Calculated properties

Crystal, Space group, Functional, Phonon-limited in-plane resistivity ρab at room temperature [μΩ·cm], Phonon-induced electrical resistivity in the c direction at room temperature [μΩ·cm], Total EPC strength λ, Conduction-electron mean free path at room temperature [nm], experimental value
Nb2C, P-3m1, DFT-PBEsol, 35.38, 33.55, 0.397, 7.171, "Nb2C (hcp, P63/mmc): resistivity = 65 μΩ cm (298 K)"
ordered Hf0.5Zr0.5C, I41/amd, DFT-PBEsol, 15.40, 15.15, 0.172, 23.20, -